{"formula": "gas-phase dissociative electron attachment e⁻ + AlMe(nBu) → Al(nBu) + CH3⁻", "xc": "ωB97M-V//ωB97X-D3(BJ)", "remark": "not checked against measurements", "0 K thermochemical threshold energy [eV]": 1.78}
{"formula": "platinum cluster containing 4 atoms, supported on molybdenum(110)", "case": "most stable structure located, not reacted with the substrate", "xc": "PBEsol", "remark": "the same calculation in r2SCAN+rVV10 missed its lab check; the program warned about an electronic state", "average energy per atom needed to remove all atoms of the cluster from the surface to vacuum as free atoms [eV]": 7.08}